Task: estimate the TASK result for an N vacancy near the interface of pseudomorphic Al0.5Ga0.5N on GaN(0001) (6.1 Å into the Al0.5Ga0.5N from interface 1, the Ga face, (0001), of GaN against Al0.5Ga0.5N, at a site bonded to 2 Al + 2 Ga) (remark: one site in one model; the same calculation in HSE06 missed its lab check).
Answer: U_eff (q = +2) -0.17 eV, U_eff (q = +1) 2.99 eV and U_eff (q = 0) 0.32 eV

Task: estimate the HSE06 hybrid DFT result for Si on C's site near the interface of nitrided SiO2 on the polar faces of 4H-SiC (6.4 Å into the 4H-SiC from interface 1, the Si face, (0001), of 4H-SiC against nitrided SiO2, at a site bonded to 4 Si) (remark: one site in one model; this method missed its lab check).
Answer: U_eff (q = +1) 0.49 eV

Q: What does HSE06 hybrid DFT give for a Ga vacancy near the interface of HfO2 on GaN(0001) (1.6 Å into the GaN from interface 2, the N face, (000-1), of GaN against HfO2, at a site bonded to 4 N) (remark: one site in one model; the defect moves or rebonds away from this site; includes a wider rearrangement of the stack; not converged with the cell's size; this method missed its lab check)?
A: The U_eff (q = +3) is -0.37 eV.

Q: What does r2SCAN meta-GGA give for interstitial O defect near the interface between SiO2 and Si(001) under a 1.5% compressive biaxial strain (0.1 Å into Si, measured from interface 1, 2 Si bonds (q = 0), 2 Si bonds (q = -2)) (remark: one site in one model; its rebonding leaves an atom further out short of a bond; the same calculation in HSE06 missed its lab check)?
A: The U_eff (q = -1) is -2.56 eV.

Q: What does HISS give for interstitial O near SiO2 on Si-strained Si0.5Ge0.5(001) (0.8 Å deep in Si0.5Ge0.5 from interface 2, bonded to 2 Si in the 0 charge state and to 2 Si in the -2 state) (remark: one site in one model; its rebonding leaves an atom further out short of a bond; not converged with the cell's size; its depth differs with its charge; the same calculation in HSE06 missed its lab check)?
A: The U_eff (q = -1) is -1.97 eV.

Task: estimate the HSE06 hybrid DFT result for O interstitial in the interfacial region of amorphous Al2O3 on the (-201) surface of β-Ga2O3 (4.2 Å into the β-Ga2O3 from interface 1, bonded to 2 O at charge +2, bonded to 3 Ga at charge -2) (remark: one site in one model; not converged with the cell's size; this method missed its lab check).
Answer: U_eff (q = -1) -0.73 eV

Q: What does TASK give for interstitial H near the interface of amorphous SiO2 on monolayer MoS2 (0.4 Å into the monolayer MoS2 from interface 2, bonded to 1 O at charge +1, bonded to 1 S at charge -1) (remark: one site in one model; includes a wider rearrangement of the stack; the same calculation in HSE06 missed its lab check)?
A: The U_eff (q = 0) is 0.05 eV.

Q: What does HSE06 hybrid DFT give for V_O near the interface of orthorhombic HfO2 with its (100) face on amorphous Al2O3 (depth 2.1 Å in o-HfO2 (from interface 2), 3-fold Hf-coordinated site) (remark: one site in one model; this method missed its lab check)?
A: The U_eff (q = +1) is 0.31 eV, the U_eff (q = 0) is 1.43 eV and the U_eff (q = -1) is -0.25 eV.

Task: estimate the HSE06 hybrid DFT result for interstitial Si near the interface of Si4O5N2 on Si(001) (1.6 Å into the Si from interface 1, bonded to 1 N + 1 O + 1 Si at charge +2, bonded to 2 Si at charge -1) (remark: one site in one model; the defect moves or rebonds away from this site; its depth differs with its charge; this method missed its lab check).
Answer: U_eff (q = +1) -1.44 eV and U_eff (q = 0) 2.94 eV

Task: estimate the r2SCAN meta-GGA result for interstitial O near the a-HfO2/a-In3GaZn2O8 interface (in a-In3GaZn2O8, 4.3 Å from interface 2, bonded to 2 In + 2 Zn for q = +2 and 3 In + 1 Zn for q = -2) (remark: one site in one model; includes a wider rearrangement of the stack; not converged with the cell's size; the same calculation in HSE06 missed its lab check).
Answer: U_eff (q = -1) -0.33 eV

Task: estimate the HISS result for H interstitial adjacent to the In-terminated InAs(001)/Al2O3 interface (0.1 Å into the amorphous Al2O3 from interface 2, the lower cation-terminated (001) face of InAs against Al2O3, bonded to 1 O at charge +1, bonded to 1 O at charge -1) (remark: one site in one model; includes a wider rearrangement of the stack; the H stays a proton, with its electrons on the stack's own atoms; a charge may be bound only by the small cell; an unsure charge correction; the same calculation in HSE06 missed its lab check).
Answer: U_eff (q = 0) -0.05 eV

Task: estimate the HSE06 hybrid DFT result for interstitial H near the interface of ZrO2/SiO2 on Si(001) (0.3 Å into the amorphous SiO2 from interface 4, the lower (001) face of Si against SiO2, bonded to 1 O at charge +1, bonded to 1 Si at charge -1) (remark: one site in one model; its depth differs with its charge; this method missed its lab check).
Answer: U_eff (q = 0) -1.62 eV

Task: estimate the HSE06 hybrid DFT result for near-interfacial V_O in an amorphous HfO2/In2O3 bilayer, both layers amorphous (a-HfO2 side, 1.0 Å from interface 1, local coordination 3 Hf + 1 In) (remark: one site in one model; not converged with the cell's size; a lower structure may be missing; this method missed its lab check).
Answer: U_eff (q = +1) -0.24 eV

Task: estimate the r2SCAN meta-GGA result for an interstitial H atom near the interface of SiO2 with GaN(1-100) (d = 1.3 Å from interface 2 into GaN, 1 N bond(s) for q = +1, 3 Ga bond(s) for q = -1) (remark: one site in one model; the H stays a proton, with its electrons on the stack's own atoms; its depth differs with its charge; the same calculation in HSE06 missed its lab check).
Answer: U_eff (q = 0) -0.07 eV

Q: What does r2SCAN meta-GGA give for an O vacancy near the SiO2/polar-Al0.25Ga0.75N interfaces (Al0.25Ga0.75N(0001) metal face/a-SiO2 interface 1, 1.0 Å into the SiO2, mixed site with 1 Al and 1 Si bonds) (remark: one site in one model; includes a wider rearrangement of the stack; the same calculation in HSE06 missed its lab check)?
A: The U_eff (q = +1) is -0.64 eV.

Q: What does r2SCAN meta-GGA give for a near-interface Ga vacancy, Si3N4 on the polar faces of Al0.25Ga0.75N (3.9 Å inside Al0.25Ga0.75N from its N-polar (000-1) interface with Si3N4 (interface 2), bonded to 4 N) (remark: one site in one model; a nearby site is lower; a lower state of another sort isn't counted; the same calculation in HSE06 missed its lab check)?
A: The U_eff (q = 0) is 0.61 eV.

Q: What does HISS give for H at an interstitial site near the interface between HfO2/SiO2 and strained Si0.75Ge0.25(001) (in-plane lattice parameter of Si) (3.7 Å into the Si0.75Ge0.25 from interface 1, the upper (001) face of Si0.75Ge0.25 against SiO2, bonded to 2 Si at charge +1, bonded to 1 Si at charge -1) (remark: one site in one model; the same calculation in HSE06 missed its lab check)?
A: The U_eff (q = 0) is 0.09 eV.

Q: What does r2SCAN meta-GGA give for As_Al near the Al2O3/cation-terminated In0.5Ga0.5As(001) interface (1.5 Å into the amorphous Al2O3 from interface 1, the upper cation-terminated (001) face of In0.5Ga0.5As against Al2O3, at a site bonded to 4 O) (remark: one site in one model; includes a wider rearrangement of the stack; not converged with the cell's size; the same calculation in HSE06 missed its lab check)?
A: The U_eff (q = -1) is 0.03 eV.

Task: estimate the r2SCAN meta-GGA result for oxygen at an interstitial site near the junction of orthorhombic-phase Hf0.5Zr0.5O2(100) and amorphous SiO2 (d = 0.8 Å into a-SiO2 (interface 2), coordination 1 O + 1 Si for charge +2 and 1 Hf + 2 Si for charge -2) (remark: one site in one model; not converged with the cell's size; the same calculation in HSE06 missed its lab check).
Answer: U_eff (q = -1) -0.75 eV

Task: estimate the r2SCAN meta-GGA result for interstitial O near the interface of SiO2 on Si0.75Ge0.25(001) strained to Si (2.4 Å into the amorphous SiO2 from interface 1, bonded to 2 Si at charge 0, bonded to 2 Si at charge -2) (remark: one site in one model; the defect moves or rebonds away from this site; its depth differs with its charge; the same calculation in HSE06 missed its lab check).
Answer: U_eff (q = -1) 0.70 eV

Q: What does r2SCAN meta-GGA give for O interstitial in an amorphous In-Ga mixed oxide (In:Ga = 2:1 by moles of metal) (site where the defect resides as a peroxide in charge state 0, first O coordinated by In (2.18, 2.23, 2.26 Å), second O by In (2.17, 2.43, 2.56 Å)) (remark: a learned potential made the glass; not checked against measurements, and a related check on crystals missed; a single hole may be bound too weakly; one site in one model; a lower form of another sort isn't counted)?
A: The effective electron–electron correlation energy U is -0.95 eV.

Q: What does HSE06 hybrid DFT give for Si on C's site near the interface of Al2O3 on 4H-SiC(0001) (0.5 Å into the 4H-SiC from interface 2, the C face, (000-1), of 4H-SiC against Al2O3, at a site bonded to 1 O + 3 Si) (remark: one site in one model; involves a charge that breaks a bond of the interface's own; not converged with the cell's size; this method missed its lab check)?
A: The U_eff (q = 0) is 1.37 eV and the U_eff (q = -1) is -0.65 eV.

Q: What does r2SCAN meta-GGA give for the oxygen vacancy (V_O) close to the interface of indium-terminated InP(001) with Al2O3 (5.8 Å into the amorphous Al2O3 from interface 2, the lower cation-terminated (001) face of InP against Al2O3, at a site bonded to 3 Al) (remark: one site in one model; a nearby site is lower; a lower state of another sort isn't counted; not converged with the cell's size; a lower structure may be missing; the same calculation in HSE06 missed its lab check)?
A: The U_eff (q = +1) is 0.40 eV.

Q: What does r2SCAN meta-GGA give for H interstitial close to the Ge(110)/GeO2 interface (distance to interface 2 = 5.6 Å, in a-GeO2, CN(O) = 1 at q = +1, CN(O) = 1 at q = -1) (remark: one site in one model; its rebonding leaves an atom further out short of a bond; the H stays a proton, with its electrons on the stack's own atoms; the same calculation in HSE06 missed its lab check)?
A: The U_eff (q = 0) is 0.04 eV.